{"formula": "zinc iron sulfide ZnFe₃S₄", "sg": "No. 215", "xc": "OFR2", "remark": "not the ground state; doubtful", "volume [Å³/atom]": 15}